Calculated properties

| Crystal | Symmetry | System | Theory | Result |
|---|---|---|---|---|
| TlBa2InO5 | Ima2 | (211) facet | r2SCAN meta-GGA | surface energy γ 0.96 J m-2 |
| KBiTe2 | R-3m | (10-14) facet | r²SCAN+rVV10 | IP 4.84 eV |